Simulation summary

At the r2SCAN level, β-Ga2O3 (space group C2/m) doped with 9.5×10²⁰ cm⁻³ Zr substituting for 2.5% of the Ga (periodic array of neutral dopants, site beside 6 O, at the undoped r2SCAN lattice, site symmetry m) (remark: not checked against measurements) shows a mean radius R_1 of the first coordination shell of Zr of 2.093 Å, a d_min(Zr–NN) of 2.016 Å, a length of the longest bond between zirconium and its nearest neighbours of 2.184 Å, a Zr off-centering distance of 0.12 Å and a mean undoped-host bond length at the substitution site of 1.998 Å.
According to r2SCAN, β-Ga2O3 (C2/m) with Zr on 4.17% of the Ga sites (1.6×10²¹ cm⁻³) (periodic array of neutral dopants, site beside 6 O, at the undoped r2SCAN lattice, site symmetry m) (remark: not checked against measurements) has a mean radius R_1 of the first coordination shell of Zr of 2.091 Å, a d_min(Zr–NN) of 2.010 Å, a length of the longest bond between zirconium and its nearest neighbours of 2.187 Å, a Zr off-centering distance of 0.14 Å, a mean undoped-host bond length at the substitution site of 1.998 Å and an average relative change in lattice parameter for an unconstrained cell of 0.777 %.